Computed values

- BN in P-6m2, #187, sheet, 3 layers: DFT-LDA VBM depth below vacuum 6.12 eV
- Ga2PN in P-4m2, #115: DFT (PBEsol) volume per atom 15.4 A^3/atom
- hexagonal GaP(10-10) surface, 16.8 Å film: PET-OMat-S (machine-learned potential) surface formation energy 0.65 J m⁻² [experiment: GaP (zinc-blende, F-43m): surface energy 1.9 J/m² ((110) face)]
- BiSbSe3 in R3m, #160, sheet, 2 layers: DFT-LDA CBM depth below vacuum 5.17 eV
- HfSn3O8 in Cmmm, #65: DFT (PBE) volume per atom 12.7 A^3/atom
- BaCdSbF(100) surface in P4/nmm, #129, 9.3 Å film: HSE06@PBE CBM depth below vacuum 2.19 eV
- BeCo2O3 in Imm2, #44: DFT (PBEsol) calculated HOMO-LUMO gap 0.178 eV
- In4TeSSe2 in Cm, #8: PBE+D4 (remark: doubtful: the gap is so narrow that the bands may be inverted) CBM effective mass 0.06 m_0
- tetragonal ZrOS(100) surface in P4/nmm, #129, 5.4 Å film: r2SCAN meta-GGA surface formation energy 1.10 J m⁻²
- ZrSiO4(110) surface in I4_1/amd, #141, 9.3 Å film: rigid-ion Morse (force field) surface formation energy 2.27 J m⁻²
- Al2InGaP4 in P-42m, #111: PBE+D3 maximum zone-centre phonon frequency ω_max of the modelled cell 426.2 cm^-1, ΔE_mix vs. P-43m In3GaP4 and P-43m Al3GaP4 8.965 meV/atom
- Sn3GeO8 in Immm, neutral O vacancy (site 2 of 3), 24-atom cell, from the pure elements: PW91 (remark: doubtful: it includes the strain energy of another functional's geometry) E_form 3.82 eV
- SiGe in Cm, #8, neutral Ge-site vacancy (site 4 of 6), 36-atom cell: DFT (PBEsol) calculated HOMO-LUMO gap 0.000 eV
- CsKBr2 in P4/mmm: DFT (PBE) mean electronic dielectric constant ε∞ 2.871, directionally averaged long-wavelength refractive index 1.694, refractive index difference ne − no 0.004
- AlBAs2 in R3m, (11-20) surface, 5.6 Å film: DFT (PBE) work function φ 4.95 eV
- Na3Ag2Cl5 in Immm, #71: r2SCAN meta-GGA (remark: without LO-TO splitting) maximum zone-center phonon frequency (no LO-TO splitting) 221 cm^-1